{"compound": "Mn2TlAsTe", "space_group": "Cmcm", "method": "HSE06 hybrid DFT", "theoretical energy gap [eV]": 1.30}
{"compound": "K2CuAuO2", "space_group": "Imm2", "method": "HSE06+D3", "theoretical direct gap Eg^dir [eV]": 2.88, "density [g/cm^3]": 5.20, "formation energy with respect to competing phases [meV per atom]": 33}